Task: estimate the r2SCAN+rVV10 result for a film of hexagonal Zr(10-11) on cubic HoTe(100).
Answer: separation work 2.01 J m⁻², shortest distance across the interface 2.97 Å and work function of Zr minus that of HoTe 0.630 eV

Task: estimate the r2SCAN+rVV10 result for the Bi(0001)–rock salt-structured KCl(001) interface.
Answer: equilibrium interfacial distance d_0 3.74 Å

Q: What does r2SCAN+rVV10 with HSE06 band edges give for tetragonal CuGaSe2(101) grown on cubic BeS(110)?
A: The valence band lineup (CuGaSe2 measured from BeS) is 1.65 eV and the conduction band lineup (CuGaSe2 measured from BeS) is -1.07 eV.

Q: What does r2SCAN+rVV10 with HSE06 band edges give for cubic CsH(100) grown on 6H SiC(10-10)?
A: The valence band lineup (CsH measured from SiC) is 0.434 eV and the conduction band lineup (CsH measured from SiC) is 0.741 eV.

Q: What does r2SCAN+rVV10 give for monolayer SnS2 stacked on monolayer phosphorene (remark: unreliable, as it has next to no gap)?
A: The interlayer binding energy is 15.6 meV/Å^2, the interlayer distance d is 3.40 Å and the interface dipole is 0.113 eV.

Task: estimate the r2SCAN+rVV10 result for a film of rhombohedral Bi2Te2S(0001) on cubic Si(110), coincidence cell 2.
Answer: separation work 0.847 J m⁻², shortest distance across the interface 2.50 Å and interface dipole -0.120 eV

Task: estimate the r2SCAN+rVV10 result for P63/mmc Tl(10-11) on P63/mmc Sr(10-10).
Answer: separation work 1.26 J m⁻², shortest distance across the interface 3.26 Å and work function of Tl minus that of Sr 0.998 eV

Task: estimate the r2SCAN+rVV10 result for a film of cubic ZrN(100) on cubic CaTe(100) (remark: this method failed a lab check: work of separation).
Answer: separation work 0.587 J m⁻²

Q: What does HSE06 + spin-orbit coupling give for Hg0.3125Zn0.6875S0.3125Se0.6875/Ge on Ge(110)?
A: The valence band lineup (Hg0.3125Zn0.6875S0.3125Se0.6875 measured from Ge) is -1.12 eV, the calculated E_g(Hg0.3125Zn0.6875S0.3125Se0.6875) is 1.50 eV and the calculated E_g(Ge) is 0.716 eV.

Q: What does r2SCAN+rVV10 give for a film of monoclinic HfS3(001) on cubic HoN(100)?
A: The separation work is 0.638 J m⁻², the shortest distance across the interface is 3.02 Å and the interface dipole is 1.07 eV.

Task: estimate the r2SCAN+rVV10 with HSE06 band edges result for cubic Ge(100) grown on orthorhombic Ba2PdF6(100).
Answer: valence band lineup (Ge measured from Ba2PdF6) 3.31 eV and conduction band lineup (Ge measured from Ba2PdF6) -0.0402 eV

Q: What does HSE06 + spin-orbit coupling give for In0.3125Ga0.6875As/Al0.25Ga0.75As on GaAs(001)?
A: The conduction band lineup (Al0.25Ga0.75As measured from In0.3125Ga0.6875As) is 0.474 eV, the valence band lineup (In0.3125Ga0.6875As measured from Al0.25Ga0.75As) is 0.271 eV, the calculated E_g(In0.3125Ga0.6875As) is 0.878 eV and the calculated E_g(Al0.25Ga0.75As) is 1.62 eV.